{"formula": "MgO4SiV", "sg": "Imma, No. 74", "xc": "r2SCAN+U", "enthalpy of formation [eV atom⁻¹]": -2.9}
{"formula": "CsBiBr6", "sg": "R-3", "xc": "r2SCAN+rVV10", "magnetic moment [Bohr magnetons per atom]": 0.0}
{"formula": "NiTeO4", "sg": "I41md", "xc": "r2SCAN+U", "magnetic moment [Bohr magnetons per atom]": 0.0}
{"formula": "Ni4Mn5F18", "sg": "P321", "xc": "HSE", "max. atomic moment [Bohr magnetons]": 4.26, "volume magnetization μ0M [T]": 0.61, "magnetic energy difference ΔE = E_other − EFM (lowest-energy other order) [meV per magnetic atom]": -27}
{"formula": "CaN6", "sg": "P-1, No. 2", "xc": "r²SCAN", "magnetic moment [Bohr magnetons per atom]": 0.0}
{"formula": "HO2Rh", "sg": "Pmn2_1, No. 31", "xc": "r²SCAN", "density ρ [g/cc]": 6.85, "cohesive energy (E_coh) [eV atom⁻¹]": 4.38}
{"formula": "Au2CdTb", "sg": "Fm-3m, No. 225", "xc": "r²SCAN", "volume [Å^3/atom]": 21}
{"formula": "Fe6Ge4Mg", "sg": "R-3m, No. 166", "xc": "GGA-PBE", "density ρ [g/cc]": 7.40, "energy relative to competing phases [meV atom⁻¹]": 35, "cohesive energy (E_coh) [eV atom⁻¹]": 4.28, "DOS at EF [per eV per atom]": 0.85}
{"formula": "MgSe4Y2", "sg": "Fd-3m, No. 227", "xc": "r²SCAN", "high-frequency dielectric constant ε∞ (r2SCAN)": 5.60}
{"formula": "MnGeF6", "sg": "R-3", "xc": "r²SCAN", "max. atomic moment [Bohr magnetons]": 4.26, "volume magnetization μ0M [T]": 0.00, "magnetic energy difference ΔE = E_other − EFM (lowest-energy other order) [meV per magnetic atom]": -3}
{"formula": "Co5Si3Ta4", "sg": "C2/m, No. 12", "xc": "r²SCAN", "max. atomic moment [Bohr magnetons]": 0.56, "volume magnetization μ0M [T]": 0.00, "absolute DOS spin polarization at EF [%]": 0.0, "magnetic energy difference ΔE = E_other − EFM (lowest-energy other order) [meV per magnetic atom]": -2}
{"formula": "Ba2InKS4", "sg": "Ama2, No. 40", "xc": "r2SCAN+rVV10", "density ρ [g/cc]": 4.27, "energy relative to competing phases [meV atom⁻¹]": 45, "cohesive energy (E_coh) [eV atom⁻¹]": 4.30}
{"formula": "AuClEu", "sg": "Pnma, No. 62", "xc": "GGA-PBE", "volume [Å^3/atom]": 26}
{"formula": "AgBa2NaP2", "sg": "P-6m2, No. 187", "xc": "r2SCAN+rVV10", "enthalpy of formation [eV atom⁻¹]": -0.9}
{"formula": "MnRu2Sb", "sg": "P4/mmm, No. 123", "xc": "r²SCAN", "volume [Å^3/atom]": 15}
{"formula": "AsCoO4", "sg": "P2_1/c, No. 14", "case": "non-spin-polarized", "xc": "GGA-PBE", "enthalpy of formation [eV atom⁻¹]": -1.0}